{"formula": "monoclinic Ge1 Pt3 Si3 Zr1", "sg": "#6", "case": "at p = 4 GPa", "xc": "DFT (r2SCAN)", "D(E) averaged from about 0.2 eV below to about 0.2 eV above EF [states/eV per atom]": 0.393}
{"formula": "Fe4Co3Pt", "sg": "P4/mmm", "case": "on the lattice of Fe4Co3Ni", "xc": "AM05", "D(E) averaged from about 0.2 eV below to about 0.2 eV above EF [states/eV per atom]": 1.009, "DOS spin polarization near EF [%]": -71.42, "largest local magnetic moment (spin contribution) [μ_B]": 2.669}